Simulation summary

According to GGA-PBEsol, GeSi2N4 (Pm, #6) has an electron band mass of 0.40 m0.
At the revPBE level, 4H-SiC (biaxially strained by +0.5% in the (0001) plane) shows an electron band mass of 0.35 m0. In the lab, unstrained SiC (4H, P63mc) shows an electron mass of 0.36 m_e (conductivity).
At the GFN1-xTB (tight binding) level, a sheet of WS2 shows an electron band mass of 0.39 m0.
According to r²SCAN, Sc3InN4 (C2/m) has an electron band mass of 0.47 m0.
According to GGA-PBEsol, Cs2PNO6 (Pm, #6) (biaxially strained by +1% in the (100) plane) has an electron band mass of 1.01 m0.
At the RPBE level, a 2D form of CdF2 (uniaxial Δa/a0 = +0.8%, with a the shortest lattice vector) shows an electron band mass of 0.58 m0.
At the r²SCAN level, BaSrZr2O6 (Pmm2, #25) shows an electron band mass of 0.53 m0.
At the TASK level, Pb4S2SeTe (Pmm2) shows an electron band mass of 0.75 m0.